(10-10) α-quartz SiO2 bearing 7.6 vicinal OH groups per nm², etch step (*O)3Si(OH) + HF(g) + NH3(g) → (*O)3SiF + H2O(g) + NH3(g) (HF replacing OH, with NH3 as the proton's relay), A_cell = 1.31 nm² | RPBE//r2SCAN+rVV10 (remark: r2SCAN+rVV10 missed its lab check on barriers; a higher saddle may lie on the way; the saddle covers only a later part of the step; the saddle covers only part of the step) | backward activation energy Ea,b (adsorbed products as reference): 1.20 eV